Computed values

At the WC level, NbTaAl in P63/mmc shows a calculated Eg of 0.00 eV.
According to WC, Li2 Nb1 O4 Ta1 in P-3m1, trigonal (2 + 2 superlattice) (remark: doubtful: the cell may not be fully relaxed) has a calculated Eg of 1.43 eV.